{"formula": "cubic CuInSn", "sg": "F-43m", "xc": "r²SCAN", "electron-phonon coupling strength λ": 0.414, "electronic mean free path ℓ at 300 K [nm]": 13.57}
{"formula": "Pt", "sg": "Fm-3m", "case": "-0.5% biaxial strain in the (110) plane", "measured": "unstrained Pt (Fm-3m): electron–phonon coupling constant 0.6 (empirical, from tunnelling, Tc and specific heat)", "xc": "PBEsol", "electron-phonon coupling strength λ": 0.524, "electronic mean free path ℓ at 300 K [nm]": 6.061}
{"formula": "orthorhombic Ta3Mo5", "sg": "Fmmm", "case": "lattice fixed to that of W3Mo5", "xc": "r²SCAN", "electron-phonon coupling strength λ": 0.250, "electronic mean free path ℓ at 300 K [nm]": 18.85}
{"formula": "Hf3TiC4", "sg": "Pmmm", "xc": "r²SCAN", "electron-phonon coupling strength λ": 0.222, "electronic mean free path ℓ at 300 K [nm]": 18.95}
{"formula": "orthorhombic Mo2Ru3Ir2Rh", "sg": "Amm2", "xc": "r²SCAN", "electron-phonon coupling strength λ": 0.271, "electronic mean free path ℓ at 300 K [nm]": 14.14}
{"formula": "monoclinic Ca2Ga3Zn", "sg": "Cm", "xc": "r²SCAN", "electron-phonon coupling strength λ": 0.364, "electronic mean free path ℓ at 300 K [nm]": 8.409}
{"formula": "orthorhombic LaAg4In", "sg": "Cmmm", "xc": "r²SCAN", "electron-phonon coupling strength λ": 0.397, "electronic mean free path ℓ at 300 K [nm]": 7.192}
{"formula": "monoclinic YNi2B2", "sg": "C2/c", "xc": "r²SCAN", "electron-phonon coupling strength λ": 0.493, "electronic mean free path ℓ at 300 K [nm]": 4.159}
{"formula": "L12 TiAl3", "sg": "Pm-3m", "xc": "PBEsol", "electron-phonon coupling strength λ": 0.331, "electronic mean free path ℓ at 300 K [nm]": 9.052}
{"formula": "tetragonal ZrTi3Cu4", "sg": "P4mm", "case": "lattice fixed to that of ZrTi3Au4", "xc": "PBEsol", "remark": "doubtful", "electron-phonon coupling strength λ": 0.388}
{"formula": "orthorhombic ScPdCu", "sg": "Cmcm", "xc": "r²SCAN", "electron-phonon coupling strength λ": 0.334, "electronic mean free path ℓ at 300 K [nm]": 7.439}
{"formula": "Ru7Rh", "sg": "Fm-3m", "xc": "PBEsol", "electron-phonon coupling strength λ": 0.660, "electronic mean free path ℓ at 300 K [nm]": 5.923}
{"formula": "FeB-type lanthanum monosilicide", "xc": "r²SCAN", "electron-phonon coupling strength λ": 0.510, "electronic mean free path ℓ at 300 K [nm]": 3.124}
{"formula": "orthorhombic Ba2AlSi", "sg": "Amm2", "xc": "r²SCAN", "remark": "doubtful", "electron-phonon coupling strength λ": 0.922, "electronic mean free path ℓ at 300 K [nm]": 2.005}
{"formula": "orthorhombic Ru2RhNiAl4", "sg": "Pmm2", "xc": "r²SCAN", "electron-phonon coupling strength λ": 0.098, "electronic mean free path ℓ at 300 K [nm]": 35.54}
{"formula": "monoclinic ZnPt2Si2", "sg": "C2/m", "xc": "r²SCAN", "electron-phonon coupling strength λ": 0.396, "electronic mean free path ℓ at 300 K [nm]": 9.062}